* nitrogen-containing SiO2 on the ±(0001) surfaces of 4H-SiC, O vacancy (charge 0; 5.4 Å into the amorphous SiO2 from the interface at the C face (000-1) of 4H-SiC; nearest its centre are Si at 1.4 Å, Si at 1.4 Å and O at 2.2 Å) in a stack: PBEsol on HSE06 geometries (remark: atoms' shifts narrowly missed their lab check; one small model of the interface) initial-state Si 2p binding-energy shift caused by the defect (one atom 4.2 Å from the defect's centre, the lower in value of 2 sorts there) 0.02 eV, initial-state Si 2p binding-energy shift caused by the defect (one atom 4.2 Å from the defect's centre, the higher in value of 2 sorts there) 0.10 eV, initial-state Si 2p binding-energy shift caused by the defect (one atom 4.3 Å from the defect's centre) 0.07 eV
* Si(001)–SiO2 interface, Si dangling bond (backed by three O) with added S (charge -1; 2.9 Å into the amorphous SiO2 from the interface; nearest its centre are S at 1.0 Å, Si at 1.0 Å and O at 2.3 Å) in a stack: PBEsol on HSE06 geometries (remark: atoms' shifts narrowly missed their lab check; one small model of the interface) initial-state Si 2p binding-energy shift caused by the defect (one atom 1.0 Å from the defect's centre) -1.07 eV, initial-state O 1s binding-energy shift caused by the defect (mean over 2 atoms 2.3 Å from the defect's centre, the lower in value of 2 sorts there) -1.15 eV, initial-state O 1s binding-energy shift caused by the defect (one atom 2.3 Å from the defect's centre, the higher in value of 2 sorts there) -1.00 eV, initial-state O 1s binding-energy shift caused by the defect (one atom 3.3 Å from the defect's centre) -1.13 eV, initial-state O 1s binding-energy shift caused by the defect (one atom 3.6 Å from the defect's centre, the 3rd highest in value of 3 sorts there) -0.56 eV, initial-state O 1s binding-energy shift caused by the defect (one atom 3.6 Å from the defect's centre, the 2nd highest in value of 3 sorts there) -0.48 eV